r²SCAN+rVV10//rev-vdW-DF2 run on H/MoSi2(112) (tetragonal, Si termination, F precoverage 14.5 nm⁻²), cell cross-section 1.24 nm^2 (remark: the same calculation in rev-vdW-DF2 missed its lab check on clean surfaces; the surface itself rearranges; the layer has a lower arrangement that the search missed; may include a further rebuilding of the surface) finished: formation energy relative to H2(g) = -0.36 eV, change in adsorbate binding energy from the clean surface (positive = weakened, negative = strengthened) = 0.27 eV
B2GP-PLYP-D3(BJ)//ωB97X-D3(BJ) run on the gas-phase ion-pair formation e⁻ + RuO2Br2 → RuOBr2⁺ + O⁻ + e⁻ (remark: not checked against measurements; spin-contaminated) finished: E_th (thermochemical, 0 K) = 12.33 eV